First-principles data

Bi2S2Se (Immm) | EV93 (remark: doubtful) | effective mass of electrons: 0.21 m_0
Sc2Sr2O5 (C2/m) | BLYP | effective mass of electrons: 0.96 m_0
ordered Hf0.75Ti0.25S2 (R-3m) | r2SCAN+SOC | effective mass of electrons: 0.62 m_0
SrAg2Te2 (C2/c) | optPBE-vdW | effective mass of electrons: 0.18 m_0
VHgO3 (P-1) | r2SCAN+D3(BJ) | effective mass of electrons: 1.49 m_0
As2S2Se (P21/c), sheet, 1 layer | HSE06+D3 | effective mass of electrons: 0.67 m_0
SnPdScLi (F-43m) | MGGAC | effective mass of electrons: 0.83 m_0
Y2CI2 (P-3m1), 2D slab, 3-layer-thick film | r2SCAN+rVV10 | effective mass of electrons: 0.35 m_0
AlCoCl6 (C2) | rVV10 (remark: doubtful) | effective mass of electrons: 4.38 m_0
WMo2S5Te (Cm), sheet, 2 layers | rVV10 | effective mass of electrons: 0.56 m_0
Ag3K2RbC6 (C2/m) | mBJ (remark: doubtful) | effective mass of electrons: 0.67 m_0
In2AgNaTe4 (I-42m) | DFT-r2SCAN | effective mass of electrons: 0.11 m_0
Li2RbF3 (Immm) | DFT-r2SCAN | effective mass of electrons: 0.57 m_0
NaH3O2 (Pbca), 2D slab, 2-layer-thick film | optB88-vdW | effective mass of electrons: 0.55 m_0
SnHfS4 (P2_1/m) | TASK | effective mass of electrons: 0.96 m_0
HgAg2GeS4 (I-4) | DFT-r2SCAN | effective mass of electrons: 0.12 m_0